First-principles data

MoCrAs₄ (P6̄m2, No. 187), (1+1) SL by RPA@r²SCAN → formation energy per atom -0.11 eV/atom
Sn₂Ca₃Sr₃O (P3̄m1, No. 164), (2+2) SL by r2SCAN → formation energy per atom -1.14 eV/atom